First-principles data

formula; symmetry; case; functional; remark; result
adsorbed Mo atom on an isolated MoS2 monolayer (2H polytype) with both in-plane lattice constants expanded by 2%; -; -; HSE06 hybrid DFT; "the same atoms are lower as another defect; such values missed their lab check"; "(+1/0) CTL above the VBM 1.24 eV; (+1/0) CTL below the CBM 0.52 eV; ε(+1/0) − E_vac -5.04 eV; (0/-1) CTL above the VBM 1.87 eV; (0/-1) CTL below the CBM -0.12 eV; ε(0/-1) − E_vac -4.40 eV"
Xe–Re pair (neutral atoms, isolated); -; lowest-energy electronic solution found, vs. two non-interacting atoms; scalar-relativistic Hartree-Fock; "not checked against measurements; lacks spin-orbit coupling, which matters here"; "V(r = 3.25 Å) 0.527 eV; V(r = 3.5 Å) 0.316 eV; V(r = 3.75 Å) 0.188 eV"
HfF4(100) slab; -; reaction Hf* + 4 F* + HCl(g) → Hf vacancy + HfF3Cl(g) + HF(g) at a top Hf atom (originally bonded to 6 F), lateral cell area of 1.52 nm²; r²SCAN+rVV10; this method missed its lab check on which materials etch; overall reaction energy per removed atom 3.83 eV
the reaction Rh(hfac)(CO)2* → Rh(CF3C(O)CC(CF3)O)(CO)2* + H* on Rh(211); -; hfac: hexafluoroacetylacetonate; harmonic transition-state theory on RPBE//rev-vdW-DF2; -; "log10 kf(200 °C) in s⁻¹ -2.1; log10 kf(300 °C) in s⁻¹ 0.5; log10 kf(400 °C) in s⁻¹ 2.4; log₁₀(k_−1/s⁻¹), reverse step, per site with θ = 1 for each reacting adsorbate, T = 300 °C -2.9; log10 of the reactive sticking coefficient at 300 °C -5.4"
parallel-stacked bilayer HfSe2 in the AbC BcA configuration; -; sites labeled bottom to top, uppercase for anions and lowercase for cations; r²SCAN+rVV10; -; "perpendicular distance between facing atomic planes of neighbouring layers 3.268 Å; rigid-layer shear (C) mode frequency 9.2 cm^-1; rigid-layer breathing mode frequency 25.7 cm^-1"
Pt; Fm-3m; Ir on Pt's site at the coherent twin boundary on (111); r2SCAN meta-GGA; this method missed its lab check; change in fault energy per 1% of sites, estimated for a dilute random solid solution -0.2 mJ/m²
cubic Co; Fm-3m, cubic; freestanding [100]-oriented nanowire, 0.59 nm in diameter,, 9-atom repeat unit; r²SCAN on rescaled PBEsol geometries; another spin state competes; DOS at EF 1.02 states/(eV atom)
wurtzite AlN containing 16.7 at.% lanthanum relative to total cations; -; stress-free, Al40La8N48 SQS supercell, one configuration; r²SCAN+rVV10; -; "unit-cell volume per cation site 23.68 Å3; unit-cell c/a ratio 1.600; average internal structural parameter u 0.3824"
F migration toward the Al/Sc-terminated (111) face of Al3Sc from just beneath it; -; 1.1 F atoms/nm², from the lowest-energy site at a depth of 2.15–4.3 Å to the lowest-energy site within 2.15 Å below the surface; rev-vdW-DF2; not checked against measurements; "overall activation energy (no ZPE) 0.13 eV; ZPE correction to the activation energy -0.01 eV; pre-exponential factor k0 of the rate coefficient at 300 °C 3.7e+12 s⁻¹"
Ru (0001), bare; -; "reaction C3H7O* → C3H6 + O* + H* at a full inhibitor layer of isopropanol (bound by iPrOH → C3H7O* + ½ H2; 3.8 per nm²), lateral cell area: 1.57 nm²"; optB88-vdW//r²SCAN+rVV10; "r2SCAN+rVV10 missed its lab check on layers' densities and losses; other bonds change too; the products may lie far above their lowest places"; reaction energy excluding product desorption 0.05 eV
Si0.5Ge0.5(100)-2×1 surface with one hydrogen atom bonded to each end of every dimer; -; reaction PH3 → PH2* + H* (opening one of the surface's Si-Ge bonds), lateral cell area: 1.22 nm²; r²SCAN+rVV10; "not checked against measurements; one random arrangement of the alloy"; adsorbed-product state energy with respect to the isolated reactants -0.25 eV
gaseous W(CO)2(N2); -; name: dicarbonyl(dinitrogen)tungsten; ωB97M-V//ωB97X-D3(BJ); not checked against measurements; "vertical ionization energy 7.47 eV; vertical electron affinity 1.52 eV; adiabatic EA 1.57 eV; first VDE of the corresponding monoanion 1.63 eV"
HOCO⁺ + CH3 + 2e⁻ channel in electron ionization of gas-phase AcOH; -; parent molecule: acetic acid; CCSD(T)//ωB97X-D3(BJ); -; thermochemical threshold at 0 K 12.04 eV
N2O on pristine rutile-type TiO2(110); -; intact molecule, surface coverage 0.87 nm^-2; HSE06-D3//r²SCAN+rVV10; depends on the slab's thickness; ΔE_ads (negative means binding) -0.49 eV
H monomer on Cu(100); -; -; r²SCAN+rVV10; -; "d(ad–Cu), shortest, most stable site 1.86 Å; adatom height at the lowest-energy site, relative to the outermost atom of the clean surface 0.62 Å; Bader charge at the lowest-energy site -0.30 e; Hirshfeld spin moment (absolute value) of the adsorbed atom at its global-minimum adsorption site 0.00 Bohr magnetons"
one CO2 molecule on free-standing pristine hexagonal bilayer SiO2; -; -; r²SCAN+rVV10; r2SCAN+rVV10 missed its lab check on the few such cases measured; "saddle-point energy for passage through the sheet, referenced to the gas phase 0.52 eV; physisorption energy (negative if bound) -0.199 eV; energy at the minimum within the aperture relative to the separated gas and sheet 0.015 eV; Ea for membrane permeation (from the physisorbed state) 0.72 eV; overall translocation barrier relative to the in-pore binding site 0.50 eV"
the gas-phase reaction BMe2Br → BMe2 + Br; -; -; a collision-limit estimate on r²SCAN-D4//PBE0-D3(BJ); not checked against measurements; "log10 k∞ (s⁻¹), upper bound, 200 °C -30.7; log10 k∞ (s⁻¹), upper bound, 300 °C -22.4; log10 k∞ (s⁻¹), upper bound, 400 °C -16.5"
amorphous InGaO_x (In/Ga = 3/1); -; In atom (bonded to 6 O at 2.10 to 2.60 Å), pristine structure from quench run 2; LAK on r²SCAN geometries; "such values missed their lab check, which had only other elements; a learned potential made the glass"; nuclear quadrupole interaction constant C_Q(¹¹⁵In) 226 MHz
amorphous InZnO_x (In/Zn = 1/3); -; "O atom (bonded to 1 In and 3 Zn; 3.49 Å from the defect) at an O vacancy (charge +2; the missing O was bonded to 1 In and 3 Zn; nearest metals Zn at 2.1 Å, In at 2.2 Å, Zn at 2.3 Å, Zn at 2.4 Å and In at 3.4 Å)"; HSE06 on r²SCAN geometries; "such values missed their lab check; a learned potential made the glass; includes a lasting rearrangement of the glass"; nuclear quadrupole coupling constant C_Q of ¹⁷O 2.72 MHz
gas-phase ion-pair formation e⁻ + BMe(OEt) → B(OEt)⁺ + CH3⁻ + e⁻; -; -; PBE0-D3(BJ)//ωB97X-D3(BJ); not checked against measurements; thermochemical threshold at 0 K 11.28 eV
wurtzite-structured Al0.67Sc0.33N(0001) thin film with boron-terminated TiB2(0001) top and bottom electrodes shorted together; -; 8 cation layers thick, ordered alloy with zigzag minority-cation chains, AlB2-type TiB2 strained to match the film, abrupt interfaces, single domain; r²SCAN+rVV10; not checked against measurements; "min. principal electrode strain for lattice matching to the film (tensile > 0) -6.8 %; maximum principal strain of the electrode matched to the film (tensile positive) -6.3 %"
amorphous indium gallium zinc oxide with an atomic ratio of In:Ga:Zn = 1:2:1; -; "Ga atom (bonded to 4 O; 3.36 Å from the defect) at an O vacancy (charge 0; the missing O was bonded to 1 In and 2 Ga; nearest metals Ga at 1.4 Å, In at 1.7 Å, Ga at 2.9 Å, Zn at 3.3 Å and Ga at 3.4 Å)"; LAK on r²SCAN geometries; "such values missed their lab check; a learned potential made the glass"; NQCC C_Q for Ga-71 -15.0 MHz
B–La pair (neutral atoms, isolated); -; lowest-energy electronic solution found, head-on encounter, energy as ECM; scalar-relativistic r²SCAN; "not checked against measurements; r2SCAN's free La atom has a configuration that isn't the lowest in CCSD(T)"; "distance of closest approach at 1 eV 1.582 Å; distance of closest approach at 3 eV 1.499 Å; distance of closest approach at 10 eV 1.327 Å; distance of closest approach at 30 eV 1.122 Å; distance of closest approach at 100 eV 0.864 Å"
Cl-passivated Si(100)-2×1 with each dimer atom bonded to one Cl; -; Si2H6 adsorbed, 1.18 nm² surface unit cell, gas-phase pressure of 10 Pa; transition-state theory on r²SCAN+rVV10; "not checked against measurements; a lower, reacted state exists"; log10 of the equilibrium fractional coverage by the intact molecule at 250 °C, ignoring reactions -9.2